the reaction Mo(N(CH3)2)4* → Mo(CH3NCH2)(N(CH3)2)3* + H* on Mo(110) precovered with 11.4 H per nm² (1.75 nm² surface supercell) was studied in harmonic transition-state theory on RPBE//rev-vdW-DF2 (remark: may be too fast, as any rise to the separated fragments isn't counted; the reactant is unbound in this method, so this means little), where its log10 of the forward rate constant in s⁻¹ (200 °C) equals 4.3, its log10 of the forward rate constant in s⁻¹ (300 °C) equals 5.6 and its log10 of the forward rate constant in s⁻¹ (400 °C) equals 6.6.
the reaction CH2C(O)CHCCHC* → CHC(O)CHCCHC* + H* on Ru(0001) was studied in harmonic transition-state theory on rev-vdW-DF2 (remark: this method missed its lab check on barriers), where its log10 of the forward rate constant in s⁻¹ (200 °C) equals 5.8, its log10 of the forward rate constant in s⁻¹ (300 °C) equals 7.1, its log10 of the forward rate constant in s⁻¹ (400 °C) equals 8.0 and its log10 of the backward rate constant in s⁻¹ (300 °C, per site at unit coverages) equals 8.2.